Simulation summary

r²SCAN+rVV10 predicts that monolayer GaSe stacked on monolayer PbBi2Te4 has an interface dipole of -0.029 eV.
r²SCAN+rVV10 gives monolayer MoSe2 stacked on monolayer BiTeBr (remark: unreliable, as it has next to no gap) an interface dipole of -0.025 eV.
r²SCAN+rVV10 gives I41md NbP (001)/Pnnm FeSe2 (010) an interface dipole of -0.30 eV.
r²SCAN+rVV10 predicts that monolayer Bi2Se3 stacked on monolayer WSe2 (remark: unreliable, as it has next to no gap) has an interface dipole of 0.079 eV.